Computed values

When AgIrMg4La2 (space group Amm2) is calculated with r2SCAN meta-GGA, the La 5d projected DOS at the Fermi level (states/eV per La atom) is 0.95, the La 4f projected DOS at the Fermi level (states/eV per La atom) is 0.10, the Ir 5d projected DOS at the Fermi level (states/eV per Ir atom) is 0.32 and the Ag 4d projected DOS at the Fermi level (states/eV per Ag atom) is 0.028. When Zn2MnSr2As2O2 (space group I4/mmm) is calculated with r2SCAN meta-GGA, the Sr 4d projected DOS at the Fermi level (states/eV per Sr atom) is 0.032, the Mn 3d projected DOS at the Fermi level (states/eV per Mn atom) is 0.11, the Zn 3d projected DOS at the Fermi level (states/eV per Zn atom) is 0.001, the As 4s projected DOS at the Fermi level (states/eV per As atom) is 0.004, the As 4p projected DOS at the Fermi level (states/eV per As atom) is 0.015 and the O 2p projected DOS at the Fermi level (states/eV per O atom) is 0.048. We ran r2SCAN meta-GGA on Ca2Ir4GaSi3 (space group P-4m2) and found that its Ca 3d projected DOS at the Fermi level (states/eV per Ca atom) is 0.28, its Ir 5d projected DOS at the Fermi level (states/eV per Ir atom) is 0.34, its Ga 4s projected DOS at the Fermi level (states/eV per Ga atom) is 0.057, its Ga 4p projected DOS at the Fermi level (states/eV per Ga atom) is 0.34 and its Si 3p projected DOS at the Fermi level (states/eV per Si atom) is 0.29. When Hf2Sc6Y (space group P-6m2) is calculated with r2SCAN meta-GGA, the Y 4d projected DOS at the Fermi level (states/eV per Y atom) is 0.54, the Sc 3d projected DOS at the Fermi level (states/eV per Sc atom) is 0.61 and the Hf 5d projected DOS at the Fermi level (states/eV per Hf atom) is 0.79. When BiGa4Ag (space group C2/m) is calculated with r2SCAN meta-GGA, the Ag 4d projected DOS at the Fermi level (states/eV per Ag atom) is 0.060, the Ga 4s projected DOS at the Fermi level (states/eV per Ga atom) is 0.067, the Ga 4p projected DOS at the Fermi level (states/eV per Ga atom) is 0.25, the Bi 6s projected DOS at the Fermi level (states/eV per Bi atom) is 0.028 and the Bi 6p projected DOS at the Fermi level (states/eV per Bi atom) is 0.34. When Au2La2Ca (space group P4/mbm) is calculated with r2SCAN meta-GGA, the Ca 3d projected DOS at the Fermi level (states/eV per Ca atom) is 0.82, the La 5d projected DOS at the Fermi level (states/eV per La atom) is 1.75, the La 4f projected DOS at the Fermi level (states/eV per La atom) is 0.19 and the Au 5d projected DOS at the Fermi level (states/eV per Au atom) is 0.070. When Y3Ru3Al (space group Cmcm) is calculated with r2SCAN meta-GGA, the Y 4d projected DOS at the Fermi level (states/eV per Y atom) is 0.42, the Ru 4d projected DOS at the Fermi level (states/eV per Ru atom) is 0.86 and the Al 3p projected DOS at the Fermi level (states/eV per Al atom) is 0.18. We ran r2SCAN meta-GGA on Pd5La3 (space group Cmcm) and found that its La 5d projected DOS at the Fermi level (states/eV per La atom) is 0.58, its La 4f projected DOS at the Fermi level (states/eV per La atom) is 0.064 and its Pd 4d projected DOS at the Fermi level (states/eV per Pd atom) is 0.11. When MgPt4Ge2 (space group P42/mnm) is calculated with r2SCAN meta-GGA, the Pt 5d projected DOS at the Fermi level (states/eV per Pt atom) is 0.40, the Ge 4s projected DOS at the Fermi level (states/eV per Ge atom) is 0.10 and the Ge 4p projected DOS at the Fermi level (states/eV per Ge atom) is 0.49. We ran r2SCAN meta-GGA on Cr2MoC (space group Cmcm) and found that its Mo 4d projected DOS at the Fermi level (states/eV per Mo atom) is 0.55, its Cr 3d projected DOS at the Fermi level (states/eV per Cr atom) is 1.01 and its C 2p projected DOS at the Fermi level (states/eV per C atom) is 0.068. When BaSn (space group I41/amd) is calculated with r2SCAN meta-GGA, the Ba 5d projected DOS at the Fermi level (states/eV per Ba atom) is 0.17, the Sn 5s projected DOS at the Fermi level (states/eV per Sn atom) is 0.043 and the Sn 5p projected DOS at the Fermi level (states/eV per Sn atom) is 0.20. We ran r2SCAN meta-GGA on Sc5IrAl4 (space group P4/mmm) and found that its Sc 3d projected DOS at the Fermi level (states/eV per Sc atom) is 0.47, its Ir 5d projected DOS at the Fermi level (states/eV per Ir atom) is 0.60 and its Al 3p projected DOS at the Fermi level (states/eV per Al atom) is 0.12. When Al5Fe2V (space group I4/mmm) is calculated with r2SCAN meta-GGA, the V 3d projected DOS at the Fermi level (states/eV per V atom) is 0.89, the Fe 3d projected DOS at the Fermi level (states/eV per Fe atom) is 0.56 and the Al 3p projected DOS at the Fermi level (states/eV per Al atom) is 0.13. When GaTiSc (space group P4/nmm) is calculated with r2SCAN meta-GGA, the Sc 3d projected DOS at the Fermi level (states/eV per Sc atom) is 0.64, the Ti 3d projected DOS at the Fermi level (states/eV per Ti atom) is 0.77, the Ga 4s projected DOS at the Fermi level (states/eV per Ga atom) is 0.012 and the Ga 4p projected DOS at the Fermi level (states/eV per Ga atom) is 0.27. We ran r2SCAN meta-GGA on WNbB2 (space group Amm2) and found that its Nb 4d projected DOS at the Fermi level (states/eV per Nb atom) is 0.62, its W 5d projected DOS at the Fermi level (states/eV per W atom) is 0.59 and its B 2p projected DOS at the Fermi level (states/eV per B atom) is 0.091. We ran r2SCAN meta-GGA on CsCl-type WTa and found that its Ta 5d projected DOS at the Fermi level (states/eV per Ta atom) is 0.53 and its W 5d projected DOS at the Fermi level (states/eV per W atom) is 0.81.